Within PET-OMat-S (machine-learned potential), a (10$\bar{1}$1)-oriented surface of Y$_4$SeS$_2$ (#166) (film 10.0 angstroms in thickness) is found to have a surface formation energy of 0.90 J m-2.

Within LDA, a (11$\bar{2}$0)-oriented surface of Na$_2$CdSTe (#156) (film 4.6 angstroms in thickness) (remark: doubtful: it includes the strain energy of another functional's geometry) is found to have a surface formation energy of 0.38 J m-2.

Within GGA-PBEsol, the (110) surface of MgWRh2 (P4/mmm) (10.1 Å film) is found to have a surface formation energy of 2.20 J m-2.

Within SevenNet-l3i5 (machine-learned potential), a (101)-oriented surface of Ba2TmCu3O6 (P4/mmm) (3.6 Å film) is found to have a surface formation energy of 0.74 J m-2.